Computed values

| Crystal | Space group | Functional | Result |
|---|---|---|---|
| SrSO4 | P6422, No. 181 | DFT (r2SCAN) | 298 K rms displacement ⟨u_c²⟩^(1/2) of strontium atoms 0.085 Å; rms vibrational amplitude of strontium in a direction perpendicular to c at 298 K 0.102 Å; 298 K rms displacement ⟨u_c²⟩^(1/2) of sulfur atoms 0.080 Å; rms vibrational amplitude of sulfur in a direction perpendicular to c at 298 K 0.104 Å; 298 K rms displacement ⟨u_c²⟩^(1/2) of oxygen atoms 0.107 Å; rms vibrational amplitude of oxygen in a direction perpendicular to c at 298 K 0.133 Å |
| CaIrO3-type MgGeO3 | - | DFT (r2SCAN) | rms displacement u_rms of O along [100] at T = 298 K 0.067 Å; root mean square displacement (RMSD) of O along the crystallographic b axis at 298 K 0.065 Å; 298 K rms displacement ⟨u_c²⟩^(1/2) of oxygen atoms 0.068 Å |
| CaFe2O4 | Cmcm, No. 63 | r²SCAN+U | rms displacement u_rms of Ca along [100] at T = 298 K 0.062 Å; root mean square displacement (RMSD) of Ca along the crystallographic b axis at 298 K 0.075 Å; 298 K rms displacement ⟨u_c²⟩^(1/2) of calcium atoms 0.084 Å; rms displacement u_rms of Fe along [100] at T = 298 K 0.075 Å; root mean square displacement (RMSD) of Fe along the crystallographic b axis at 298 K 0.067 Å; 298 K rms displacement ⟨u_c²⟩^(1/2) of iron atoms 0.064 Å |
| CsBa2Br5 | P21/c | r²SCAN+rVV10 | rms displacement u_rms of Cs along [100] at T = 298 K 0.149 Å; root mean square displacement (RMSD) of Cs along the crystallographic b axis at 298 K 0.164 Å; 298 K rms displacement ⟨u_c²⟩^(1/2) of cesium atoms 0.179 Å; rms displacement u_rms of Ba along [100] at T = 298 K 0.127 Å; root mean square displacement (RMSD) of Ba along the crystallographic b axis at 298 K 0.133 Å; 298 K rms displacement ⟨u_c²⟩^(1/2) of barium atoms 0.140 Å |
| Cs3As2Cl9 | P-3m1, No. 164 | r²SCAN+rVV10 | 298 K rms displacement ⟨u_c²⟩^(1/2) of cesium atoms 0.162 Å; rms vibrational amplitude of cesium in a direction perpendicular to c at 298 K 0.165 Å; 298 K rms displacement ⟨u_c²⟩^(1/2) of arsenic atoms 0.123 Å; rms vibrational amplitude of arsenic in a direction perpendicular to c at 298 K 0.131 Å; 298 K rms displacement ⟨u_c²⟩^(1/2) of chlorine atoms 0.157 Å; rms vibrational amplitude of chlorine in a direction perpendicular to c at 298 K 0.161 Å |
| LaCrSbO6 | Cc, No. 9 | r²SCAN+U | rms displacement u_rms of La along [100] at T = 298 K 0.093 Å; root mean square displacement (RMSD) of La along the crystallographic b axis at 298 K 0.090 Å; 298 K rms displacement ⟨u_c²⟩^(1/2) of lanthanum atoms 0.068 Å; rms displacement u_rms of Cr along [100] at T = 298 K 0.063 Å; root mean square displacement (RMSD) of Cr along the crystallographic b axis at 298 K 0.065 Å; 298 K rms displacement ⟨u_c²⟩^(1/2) of chromium atoms 0.078 Å |
| V3GaC | Cmcm, No. 63 | DFT (r2SCAN) | rms displacement u_rms of V along [100] at T = 298 K 0.058 Å; root mean square displacement (RMSD) of V along the crystallographic b axis at 298 K 0.069 Å; 298 K rms displacement ⟨u_c²⟩^(1/2) of vanadium atoms 0.066 Å; rms displacement u_rms of Ga along [100] at T = 298 K 0.073 Å; root mean square displacement (RMSD) of Ga along the crystallographic b axis at 298 K 0.065 Å; 298 K rms displacement ⟨u_c²⟩^(1/2) of gallium atoms 0.064 Å |
| K2LiCoH6 | P-3m1 | DFT (r2SCAN) | 298 K rms displacement ⟨u_c²⟩^(1/2) of hydrogen atoms 0.172 Å; rms vibrational amplitude of hydrogen in a direction perpendicular to c at 298 K 0.176 Å |
| M′-type SmTaO4 | - | DFT (r2SCAN) | rms displacement u_rms of O along [100] at T = 298 K 0.076 Å; root mean square displacement (RMSD) of O along the crystallographic b axis at 298 K 0.077 Å; 298 K rms displacement ⟨u_c²⟩^(1/2) of oxygen atoms 0.078 Å |
| AgAuF4 | Fddd, No. 70 | DFT (r2SCAN) | rms displacement u_rms of F along [100] at T = 298 K 0.134 Å; root mean square displacement (RMSD) of F along the crystallographic b axis at 298 K 0.162 Å; 298 K rms displacement ⟨u_c²⟩^(1/2) of fluorine atoms 0.153 Å |
| Sr2CaTeO6 | P21/c, No. 14 | DFT (r2SCAN) | rms displacement u_rms of Sr along [100] at T = 298 K 0.086 Å; root mean square displacement (RMSD) of Sr along the crystallographic b axis at 298 K 0.088 Å; 298 K rms displacement ⟨u_c²⟩^(1/2) of strontium atoms 0.086 Å; rms displacement u_rms of Ca along [100] at T = 298 K 0.070 Å; root mean square displacement (RMSD) of Ca along the crystallographic b axis at 298 K 0.070 Å; 298 K rms displacement ⟨u_c²⟩^(1/2) of calcium atoms 0.071 Å |
| KPrSiSe4 | P21, No. 4 | r²SCAN+rVV10 | rms displacement u_rms of Si along [100] at T = 298 K 0.104 Å; root mean square displacement (RMSD) of Si along the crystallographic b axis at 298 K 0.109 Å; 298 K rms displacement ⟨u_c²⟩^(1/2) of silicon atoms 0.115 Å; rms displacement u_rms of Se along [100] at T = 298 K 0.120 Å; root mean square displacement (RMSD) of Se along the crystallographic b axis at 298 K 0.133 Å; 298 K rms displacement ⟨u_c²⟩^(1/2) of selenium atoms 0.121 Å |
| Ba3MnS5 | I4/mcm, No. 140 | r²SCAN+rVV10 | 298 K rms displacement ⟨u_c²⟩^(1/2) of barium atoms 0.120 Å; rms vibrational amplitude of barium in a direction perpendicular to c at 298 K 0.107 Å; 298 K rms displacement ⟨u_c²⟩^(1/2) of manganese atoms 0.081 Å; rms vibrational amplitude of manganese in a direction perpendicular to c at 298 K 0.106 Å; 298 K rms displacement ⟨u_c²⟩^(1/2) of sulfur atoms 0.129 Å; rms vibrational amplitude of sulfur in a direction perpendicular to c at 298 K 0.122 Å |
| MgZn2O3 | Imm2, No. 44 | DFT (r2SCAN) | rms displacement u_rms of Mg along [100] at T = 298 K 0.079 Å; root mean square displacement (RMSD) of Mg along the crystallographic b axis at 298 K 0.080 Å; 298 K rms displacement ⟨u_c²⟩^(1/2) of magnesium atoms 0.083 Å; rms displacement u_rms of Zn along [100] at T = 298 K 0.086 Å; root mean square displacement (RMSD) of Zn along the crystallographic b axis at 298 K 0.083 Å; 298 K rms displacement ⟨u_c²⟩^(1/2) of zinc atoms 0.085 Å |
| Mg2ScCr3Se8 | R-3m, No. 166 | DFT (r2SCAN) | 298 K rms displacement ⟨u_c²⟩^(1/2) of selenium atoms 0.094 Å; rms vibrational amplitude of selenium in a direction perpendicular to c at 298 K 0.092 Å |
| Be2GeSiN4 | I-4 | DFT (r2SCAN) | 298 K rms displacement ⟨u_c²⟩^(1/2) of nitrogen atoms 0.055 Å; rms vibrational amplitude of nitrogen in a direction perpendicular to c at 298 K 0.055 Å |